{"compound": "LiKO", "space_group": "P4/nmm, tetragonal", "method": "hybrid DFT (HSE06)", "calculated minimum direct energy gap [eV]": 4.88}
{"compound": "PbI2", "space_group": "Pmmn, orthorhombic", "system": "(001) facet", "method": "rev-vdW-DF2", "ionisation energy [eV]": 6.57}
{"compound": "surface of HO–Si(O)(O)–O–Si–OH dimer units strained to ε = +1%", "method": "VASP (PBE, half hole)", "shift of the oxygen 1s core level [eV]": 1.62, "ΔE_B(Si 2p) of the left atom [eV]": 3.90, "Si(2p) core-electron binding energy shift at the right atom [eV]": 1.81}
{"compound": "Mg3Lu", "space_group": "I-43m, cubic", "method": "DFT (r2SCAN)", "volume [Å³ per atom]": 24.4}
{"compound": "Be4LaNaN4", "space_group": "P4/mcc, tetragonal", "method": "DFT (r2SCAN)", "volume [Å³ per atom]": 11.2}
{"compound": "HfLi2I6", "space_group": "R-3, rhombohedral", "system": "tellurium substitutional on iodine", "method": "r2SCAN+rVV10, against HSE06's band edges", "donor ionisation energy (E_C − E_D) [eV]": 2.21, "acceptor charge transition level referenced to the VBM [eV]": 1.24, "depth of the defect's deepest level from the nearer band edge [eV]": 1.24}
{"compound": "AlOF", "space_group": "P2_1/c, monoclinic", "method": "DFT (r2SCAN)", "mass density [g/cm^3]": 3.28, "decomposition energy (negative if stable) [meV/atom]": 53, "cohesive energy of the solid [eV atom⁻¹]": 5.94}
{"compound": "H–Si(O)(O)–CH2–Si–H dimer structure (ε = +0.5%)", "method": "VASP (PBE, half hole)", "ΔE_B(Si 2p) of the left atom [eV]": 2.88, "Si(2p) core-electron binding energy shift at the right atom [eV]": 0.77}